Calculated properties

| formula | space group | system | method | surface formation energy [J/m2] |
|---|---|---|---|---|
| LiGaSi2O6 | C2/c | (001) surface, 9.9 Å film | DFT-PBEsol | 1.37 |